Calculated properties

| Crystal | Symmetry | Method | Lowest Γ-point phonon frequency excluding acoustic modes (imaginary reported as negative) [cm^-1] |
|---|---|---|---|
| TiCuAl | I4mm, #107 | PET-OMat-S (machine-learned potential) | 182.7 |
| ZrSnO₄ | Cmmm, #65 | rigid-ion Morse (force field) | 157.7 |
| CrMnB₈ | P2/m, #10 | SevenNet-l3i5 (machine-learned potential) | 207.6 |
| bct C | I4/mmm, #139 | SevenNet-0 (machine-learned potential) | 779.9 |